DFT results

We ran TM on InBSb2 (P-4m2) (+2% [100] uniaxial strain) and found that its DOS within ~0.2 eV of EF is 0.144 states/eV per atom, its energy relative to the unstrained structure is 1.212 meV atom⁻¹ and its uniaxial normal stress (compression negative) is 0.871 GPa. When Al3ZnLa2 (R-3m) is calculated with hybrid DFT (HSE06), the DOS within ~0.2 eV of EF is 0.487 states/eV per atom.